DFT results

1. bare tetragonal SrTiO3(001), TiO2-ended, ordered monolayer of the alcohol C10H5F17O (R-OH → RO* + H*, R = 1H,1H,2H,2H-perfluorodecyl, H* on a surface anion): r2SCAN+rVV10 on rev-vdW-DF2 geometries (remark: not checked against measurements; a small difference, which magnifies errors) reaction energy per added molecule (on going from 1.65 to 2.20 per nm², negative if favourable) -1.4 eV, reaction energy per added molecule (on going from 2.20 to 3.30 per nm², negative if favourable) -2.2 eV